At the r²SCAN+U level, LiVO4C in P21/c shows a quadrupole coupling size (V) of 9.22 MHz, a highest NQR line (V) of 1.94 MHz, a field gradient Vzz (C) of 2.89 ×10²¹ V/m² and a field gradient's asymmetry (C) of 0.57.